Calculated properties

compound  space group  case  theory  remark  result
Li$_{2}$PdH$_{2}$  I4/mmm  crystal structure from r2SCAN  PBEsol + Boltzmann transport with a constant mean free path  not checked against measurements  transverse ordinary magnetoresistance Δρ/ρ$_{0}$ (three-axis mean, B × mean free path = 100 T·nm) 1.0 %; transverse ordinary magnetoresistance Δρ/ρ$_{0}$ (three-axis mean, B × mean free path = 1000 T·nm) 41 %; longitudinal orbital MR (three-axis average, field × mean free path = 100 T nm) 1.1 %; longitudinal orbital MR (three-axis average, field × mean free path = 1000 T nm) 48 %
silicon-I  -  substitutional Tl atom, lowest-energy structure taken separately for each charge  HSE06  -  formation energy change ΔE$_{form}$ at the VBM for defect charge -1 and a -1.5% hydrostatic change in cell volume 112 meV; formation energy change ΔE$_{form}$ at the VBM for defect charge -1 and a +1.5% hydrostatic change in cell volume -110 meV; change in defect formation energy at -2% biaxial strain in the (001) plane, most favorable orientation, charge state -1, Fermi level at the VBM 86 meV; change in defect formation energy at +2% biaxial strain in the (001) plane, most favorable orientation, charge state -1, Fermi level at the VBM -359 meV; strain-induced shift in formation energy for the lowest-energy defect orientation, uniaxial stress along [110], -1% strain, q = -1, E$_{F}$ = E$_{VBM}$ -31 meV; strain-induced shift in formation energy for the lowest-energy defect orientation, uniaxial stress along [110], +1% strain, q = -1, E$_{F}$ = E$_{VBM}$ -84 meV
gas-phase reaction SiMe3(NHEt) → SiMe3(NH2) + C2H4  -  -  transition-state theory on r²SCAN-D4//PBE0-D3(BJ)  not checked against measurements  base-10 logarithm of the high-pressure limiting rate constant (in s⁻¹) at 200 °C -17.6; base-10 logarithm of the high-pressure limiting rate constant (in s⁻¹) at 300 °C -12.2; base-10 logarithm of the high-pressure limiting rate constant (in s⁻¹) at 400 °C -8.4
monoclinic (P21/c) ZrO2 with Ca on 3.12% of the cation sites and compensating vacancies on 1.56% of the O sites  -  clamped to the polar phase's (001) plane at -1% biaxial strain, in its own lowest orientation, one quasi-random Zr31CaO63 cell  r2SCAN  not checked against measurements  theoretical E$_{gap}$ (counting any defect levels) 4.2 eV
α-quartz silica  -  interstitial Cu atom, overall spin moment 1 μB when the defect charge is 0, 0 μB when it is -1, metastable arrangement when it is -1  DD-r²SCAN  one charge is never the lowest (negative U); such barriers missed their lab check, and real ones can be far lower  activation barrier for capture of an electron at charge 0, Marcus model 0.20 eV
pseudomorphic W/TaC(100) with a clean substrate surface  -  -  r²SCAN+rVV10  -  lattice mismatch strain with respect to the film's own bcc (100) (positive for a film in tension) -0.4 %
silicon-doped wurtzite Al$_{0.67}$Sc$_{0.33}$N (6.25% of the cation sites) with 2.08% compensating cation vacancies  -  no applied stress, one SQS realization with cell contents Al$_{28}$Sc$_{16}$Si$_{3}$N$_{48}$  r²SCAN+rVV10  -  volume per cation 22.90 Å^3; c/a 1.545; mean dimensionless internal parameter, u 0.3947
non-crystalline Al$_{2}$O$_{3}$ with 7.2 surface OH groups per square nanometer  -  reaction C6H15OSi* + H* → C6H16OSi at a full inhibitor layer of butyl(dimethylamino)dimethylsilane (bound by SiMe2(nBu)(NMe2) + H* → SiC6H15* + C2H7N; 2.7 per nm²), A = 1.11 nm² per cell  transition-state theory on ωB97M-V//r²SCAN+rVV10  r2SCAN+rVV10 missed its lab check on layers' densities and losses; one patch of a glass that a learned potential made; the slab has a lower form  log10(r$_{net}$ / s⁻¹) per site at 150 °C, competing reactions neglected 1.1; log10(r$_{net}$ / s⁻¹) per site at 250 °C, competing reactions neglected 4.6; log10(r$_{net}$ / s⁻¹) per site at 350 °C, competing reactions neglected 7.0; log10(r$_{net}$ / s⁻¹) per site at 450 °C, competing reactions neglected 8.7
antiparallel BL SnS$_{2}$ in the AbC AcB → AbC BaC sliding transition  -  P$_{⊥}$ = 2 GPa, sites bottom → top, anions uppercase  rev-vdW-DF2  not checked against measurements; sensitive to the choice of valence shells  sliding energy barrier 39.38 meV per unit cell; areal sliding energy barrier 3.365 meV Å⁻²; peak shear stress between the layers 795 MPa
the aqueous cleavage of the Ge-H bond of Ge(SiH3)2F-H (a cluster model of SiGe) by water  -  3 further explicit waters, in pure water, associative path  ωB97M-V/SMD//B3LYP-D4  this method missed its lab check  E$_{elec}$(RC) rel. to isolated reactants -30.8 kJ/mol; ΔE$_{el}$(separated reactants → intermediate adduct) -31.5 kJ/mol; electronic energy of the second transition state relative to the separated reactants (Ge-H breaks and 4 H transfers) 99.8 kJ/mol; electronic energy of the post-reaction complex with respect to the separated reactants -20.4 kJ/mol
monoclinic (P21/c) ZrO2 with Sc on 12.5% of the cation sites and compensating vacancies on 3.12% of the O sites  -  stress-free, one quasi-random Zr28Sc4O62 cell  LDA  -  one third of the trace of the static dielectric tensor at fixed strain 18.7; smallest eigenvalue of the static ε$_{r}$ tensor at zero strain change 16.0; intermediate principal static dielectric constant at constant strain 19.5; highest principal static relative permittivity at constant strain 20.6
gaseous SiMe(CF3)  -  name: methyl(trifluoromethyl)silicon  ωB97M-V without VV10//ωB97X-D3(BJ)  not checked against measurements  orientationally averaged static electronic polarizability 8.86 Å^3
5-layer stack of H-MoTe2 in AbA CaC AbA CaC AbA stacking  -  registry given bottom first, anions in caps  LDA  not checked against measurements  VBM relative to the vacuum level above -5.034 eV; E$_{CBM}$ w.r.t. the vacuum above the top surface -4.256 eV
SiO$_{2}$/Si$_{0.5}$Ge$_{0.5}$(001) with the substrate at its relaxed lattice constant  -  Ge atom (bonded to 2 Si at 2.41 to 2.47 Å and 1 Ge at 2.50 Å; 0.0 Å from the defect's centre; 1.0 Å into the Si0.5Ge0.5 from the interface) at a Ge dangling bond (backed by two Si and one Ge) (charge -1; 1.0 Å into the Si0.5Ge0.5 from the interface) in a stack  PBEsol ΔSCF on HSE06 geometries  atoms' shifts narrowly missed their lab check; one small model of the interface; the alloy is an ordered stand-in  Ge 2p core-level shift (CLS) from the mean binding energy inside the Si$_{0.5}$Ge$_{0.5}$ in the absence of the defect -1.24 eV; Ge 2p initial-state shift with respect to the average binding energy in the interior of the Si$_{0.5}$Ge$_{0.5}$ without the defect -1.27 eV; ΔE$_{B}$(Ge 2p), final-state component, referred to the average line inside the Si$_{0.5}$Ge$_{0.5}$ in the defect-free structure 0.03 eV
Ge(100)-(2×1), with one H on each dimer atom  -  ordered monolayer of the alkene C8H8 (Ge-H* + R-CH=CH2 → Ge-CH2CH2R*, R = phenyl), 3.13 molecules per nm², 2 per cell  r²SCAN+rVV10 on rev-vdW-DF2 geometries  this kind of calculation missed its lab check; such changes were mostly too negative  surface-dipole contribution to the work function change on coating (vacuum-level step, no band bending) -0.50 eV
surface reaction of acac ligands with adsorbed NH$_{3}$ to adsorbed Hacac and NH$_{2}$ on Co(0001)  -  Hacac: acetylacetone (enol), acac: acetylacetonate  RPBE//rev-vdW-DF2  not checked against measurements  reaction energy E$_{rxn}$, non-interacting separate adsorbates 0.73 eV
YNb6Sn6  P6/mmm  r2SCAN structure  r2SCAN  -  average Fermi velocity 4.98 ×10⁵ m/s
bare W(110) surface  -  reaction ZrCp(NMe2)3 → C11H22N3Zr* + H* (by C-H scission; ZrCp(NMe2)3 = (cyclopentadienyl)tris(dimethylamido)zirconium) at a full inhibitor layer of aniline (bound by aniline → C6H6N* + ½ H2; 2.0 per nm²), in-plane cell area 1.48 nm², pressure of the gas 10 Pa  transition-state theory on rev-vdW-DF2//r²SCAN+rVV10  not checked against measurements; with estimated vibrations  log10 k$_{r}$ (reverse reaction, k$_{r}$ in s⁻¹) at 250 °C 6.5; log10 of the reactive uptake coefficient at 250 °C -7.1
substrate-free Hf$_{0.5}$Zr$_{0.5}$O$_{2}$ film 5 cation layers thick, cut parallel to the ($\bar{1}$11) plane of the monoclinic P21/c crystal  -  alternating Hf/Zr planes, 4 extra O in peroxide form per face per 44 Å² cell  r²SCAN+rVV10  not checked against measurements  surface stress component parallel to the 6.73 Å lattice vector (positive = tensile) -1.52 N/m; surface stress in the in-plane direction orthogonal to the 6.73 Å edge of the surface cell (positive values tensile) -2.26 N/m; shear surface stress abs(f$_{12}$) (axis 1 along the 6.73 Å lattice vector) 0.21 N/m
antipolar Pbca phase of ZrO$_{2}$ with Al and V substituted on 9.38% and 9.38% of the cation sites, respectively  -  no applied stress, one SQS realization with cell contents Zr$_{26}$Al$_{3}$V$_{3}$O$_{64}$  HSE06 on r²SCAN+rVV10 geometries  not checked against measurements; the polar phase is strongly distorted  energy relative to the polar orthorhombic Pca2_1 phase 56.0 meV per formula unit
splitting of a free SiHCl molecule into neutral SiCl and H fragments  -  -  CCSD(T)//ωB97X-D3(BJ)  not checked against measurements  bond dissociation energy (BDE) at 0 K 3.10 eV
Σ5 (310)[001] symmetric tilt GB in CsCl-type NiAl with Ru on Al sites  -  3.86 solute atoms/nm²  LAK + Landauer transport  the same calculation in r2SCAN missed its lab check on pure metals' clean boundaries; the solute changed the boundary's structure; may not be converged  increase in resistance-area product over the clean boundary 0.293 fΩ m²; resistance–area product (RA) 0.888 fΩ m²; mean electron reflectivity 47.0 %; area-normalised Landauer conductance, G/A 0.5289 ×10¹⁵ S/m²
gas-phase reaction SiF3(NCO) → SiF3 + NCO  -  -  PBE0-D3(BJ)  -  Si-N internuclear distance to the outgoing ligand in the undissociated reactant 1.665 angstrom; total Wiberg-Mayer bond order to the dissociating ligand 0.79; relaxed bond force constant k$_{relaxed}$ for the bond that dissociates 457 N/m; q$_{Bader}$(leaving ligand) in the reactant -0.80 e; electronic dissociation energy to unrelaxed fragments 536 kJ/mol
hydroxylated monoclinic HfO2(001), with 7.6 bridging OH per nm²  -  reaction O-H* + WF6 → O-WF5* + HF (first ligand exchange), in-plane supercell area of 1.06 nm²  rev-vdW-DF2//r²SCAN+rVV10  not checked against measurements; includes a rearrangement after desorption; other bonds change too  energy required to desorb the gaseous product -0.95 eV